DFT results

According to TASK, an O vacancy near the interface of amorphous SiO2 on amorphous InGaZnO4 (model 2) (1.3 Å into the amorphous InGaZnO4 from interface 2) (remark: one site in one model; the glass itself may hold the carrier; a lower structure may be missing; the same calculation in HSE06 missed its lab check) has a thermodynamic charge-state transition energy (+2/0) measured from the valence band top of amorphous InGaZnO4 of 1.97 eV.